Simulation summary

r2SCAN+rVV10 predicts that the reaction As-Se + NH3 → As-NH2 + H-Se of one molecule with one As-Se bond in amorphous As2Se3 (at one 2.43 Å bond picked for a low transition state and for a low product, with the attacked As bonded to 3 Se, and the leaving Se to 2 As at an angle of 91° to the bond, before the molecule comes) (remark: a learned potential made the glass) has a net Bader charge of the arsenic atom under attack of 0.51 e and an AIM charge on the departing selenium atom of -0.35 e.